Calculated properties

| compound | functional | remark | result | expt. |
|---|---|---|---|---|
| Pd(111)/rock salt-structured NaCl(001) | r2SCAN+rVV10 | - | spacing 2.75 Å | - |
| R-3c GaBO3(10-11) on I4/mmm Sr4P2O(001), fit 2 | r2SCAN+rVV10 | - | work of separation 1.73 J/m²; shortest distance across 2.22 Å; interface dipole 0.478 eV | - |
| P42/mnm Ti2N(210) on I4/mcm CuAl2(101) | r2SCAN+rVV10 | - | work of separation 3.24 J/m²; shortest distance across 2.03 Å; contact potential -0.752 eV | - |
| MgS(100)/SrTiO<sub>3</sub>(100) | r2SCAN+rVV10 with HSE06 band edges | - | valence offset (film less substrate) 1.62 eV; conduction offset (film less substrate) 2.12 eV | - |
| Pnma Fe3C(010) on P-3m1 BaMg2P2(0001), fit 2 | r2SCAN+rVV10 with HSE06 band edges | this method failed a lab check: a barrier's change between two metals on one substrate | electron barrier 0.166 eV; hole barrier 1.59 eV | - |
| P63/mmc Mg(10-11) on R-3m RbDyS2(10-14) | r2SCAN+rVV10 with HSE06 band edges | this method failed a lab check: a barrier's change between two metals on one substrate; 4f levels left out | electron barrier 0.447 eV; hole barrier 2.69 eV | - |
| Ge/GaP on GaAs0.5P0.5(110) | HSE06 + spin-orbit coupling | this method failed a lab check: barrier for electrons | electron barrier from the first layer into the second 0.411 eV | the interface of Ge with GaP: conduction band offset 0.77 eV (GaP's edge is the higher, (110) face, amorphous Ge on GaP(110), photoemission) |
| 1L-GaTe/NbSe<sub>2</sub> interface | r2SCAN+rVV10 | - | unrelaxed work of separation 0.265 J/m²; spacing 3.51 Å; work function of the contact 5.80 eV; change of vacuum level on adding the sheet -0.658 eV | - |